According to rev-vdW-DF2 with HSE06 band edges, B replacing Y in YAG (Al5Y3O12) (μ_i = μ_i(pure element) for every species) (remark: not checked against measurements) has a defect formation energy E^f for a mid-gap Fermi level of 6.76 eV and a favored charge state for the Fermi level at the gap center of 0.00 e.
According to r2SCAN, an O atom (bonded to 1 Ga and 2 Zn; 2.78 Å from the defect) at interstitial H (charge -1; as H on metal; nearest metals Ga at 1.6 Å, Ga at 2.0 Å, In at 2.6 Å, Zn at 3.5 Å and Zn at 3.5 Å) in amorphous InGaZnO4 quenched at 270 K/ps (remark: not checked against measurements; a learned potential made the glass; usually not the lowest form at this charge; without the cell's charged background, about 0.2 eV higher per unit of positive charge; with the core hole its sign may differ) has a ΔE_B(O 1s, initial state) with respect to the pristine-film O average of -0.79 eV and an initial-state chemical shift of the O 1s XPS binding energy from the same atom's defect-free value of -0.26 eV.
At the HSE06 on r²SCAN geometries level, an O atom (bonded to 2 In and 1 Ga; 3.88 Å from the defect) at interstitial H (charge +1; as a hydroxyl; nearest metals In at 2.5 Å, In at 2.5 Å, In at 3.0 Å, In at 3.0 Å and In at 3.0 Å) in amorphous indium gallium zinc oxide with an atomic ratio of In:Ga:Zn = 5:1:3 (remark: such values missed their lab check; a learned potential made the glass; the sign means little, as η is near 1) shows a ¹⁷O quadrupolar coupling constant C_Q of 4.62 MHz.
According to BEEF-vdW on rescaled rev-vdW-DF2 geometries, substitutional Sb at the Ni site 0.3 Å below the Ni/Si-terminated NiSi(111) surface (Sb relaxes to an off-site position, axes chosen so that b < a < c) (remark: the same calculation in rev-vdW-DF2 missed its lab check on pure metals; reference state: metastable, as a structure with a displaced host atom lies over 1 eV lower) has a ΔE_seg (this site minus the equivalent site at 4.0 Å depth) of -3.73 eV.
At the r²SCAN+rVV10 with HSE06 band edges level, Ga replacing Mo in 3R-MoS2 (under the most favourable growth conditions for the dopant, Δμ_Ga = -2.04 eV and Δμ_Mo = -2.97 eV relative to the elemental phases) (remark: not checked against measurements) shows a defect formation energy at the valence band maximum (q = +2) of 4.58 eV, a defect formation energy at the valence band maximum (q = 0) of 3.81 eV, a defect formation energy at the valence band maximum (q = -1) of 4.22 eV, a defect formation energy at the valence band maximum (q = -2) of 5.12 eV and a defect formation energy E^f for a mid-gap Fermi level of 3.51 eV.
According to r²SCAN+rVV10, the reaction Si-Si + H2O → Si-OH + H-Si of one molecule with one Si-Si bond in hydrogenated amorphous silicon, with 10% H (modelled as H12Si108) (at one 2.35 Å bond picked as typical, with the attacked Si bonded to 4 Si, and the leaving Si to 4 Si at angles of 98°, 100° and 102° to the bond) (remark: barely checked against measurements; a learned potential made the glass; other bonds change too; some cells of the glass have a lower form; probably about 0.2 eV too low, to judge by coupled cluster on molecules; the highest of 3 saddles) has a transition-state energy relative to the gas-phase molecule and pristine glass of 2.00 eV.
At the r²SCAN+rVV10 level, Ga-doped wurtzite Al0.75Sc0.25N with Ga on 16.7% of cation sites ((0001)-oriented film at 0% biaxial strain, single Al28Sc12Ga8N48 special quasirandom structure) shows a mean in-plane Born effective charge of N (plane normal to c) of -2.72 e and a mean BEC of N along c of -2.87 e.
At the PBEsol ΔSCF on r²SCAN+rVV10 geometries level, a surface W atom (bonded to 6 O; 1.7 Å below the surface's top heavy atom; one of 4 alike) of clean monoclinic WO3(001) surface (remark: its lab check passed, but had no case like this; its calibration, in a metal, may not carry over; less sure, as electrons probably drifted into a level that the hole pulls down; functionals disagree widely; less sure for a transition metal in a compound) shows a W 4f7/2 BE (vs. E_vac, one-point calibration to experiment) of 41.20 eV.
According to optB88-vdW//rev-vdW-DF2, SiClF on Si-precovered (17.6 nm⁻²), Si-terminated C54-TiSi2(111) (slab cell with a surface area of 1.36 nm²) (remark: the same calculation in rev-vdW-DF2 missed its lab check on clean surfaces; the surface itself rearranges; the layer rearranges into a lower form than its reference; the layer has a lower arrangement that the search missed; the search may have missed a lower arrangement of the layer) has a formation energy relative to HF(g), SiH4(g), HCl(g) and H2(g) of -3.63 eV and a change in adsorption energy relative to the clean surface (positive = weaker binding) of -1.15 eV.
At the r²SCAN+rVV10 level, the reaction O-H* + Ta(NMe2)5 → O-Ta(NMe2)4* + HNMe2 (Ta(NMe2)5 = pentakis(dimethylamido)tantalum) at a full inhibitor layer of bis(dimethylamino)dimethylsilane (bound by SiMe2(NMe2)2 + H* → SiC4H12N* + C2H7N; 2.1 per nm²), less one molecule per cell, on amorphous SiO2 film surface with an areal OH density of 4.1/nm² (in-plane cell area 1.45 nm²) (remark: one patch of a glass that a learned potential made; the reference layer relaxed to a lower form; the slab has a lower form) shows a reacting H–N bond distance at the saddle point of 1.34 angstrom, a reacting Ta–O bond distance at the saddle point of 3.85 angstrom, a reacting O–H bond distance at the saddle point of 1.17 angstrom and a reacting Ta–N bond distance at the saddle point of 2.20 angstrom.
According to optB88-vdW//rev-vdW-DF2, NH3 adsorbed on Mo(110) with a precoverage of 4.5 N(CH3)2 nm⁻² (slab cell with a surface area of 1.12 nm²) (remark: the same calculation in rev-vdW-DF2 missed its lab check on clean surfaces; the layer rearranges into a higher form than its reference, and a lower one may exist) has an adsorption energy ΔE_ads (exothermic negative) of -0.57 eV and a change in adsorption energy relative to the clean surface (positive = weaker binding) of 0.55 eV.
At the optB88-vdW//rev-vdW-DF2 level, conversion of the ring species cyclo[C(CHCH2)CHCHCHCHCH]* to cyclo[C(CHCH)CHCHCHCHCH]* with release of H* onto Ru(10-15) (remark: the same calculation in rev-vdW-DF2 missed its lab check) shows an energy barrier for the surface reaction from the adsorbed initial state of 0.72 eV and a transition-state energy referenced to the vapour-phase reactant of -2.95 eV.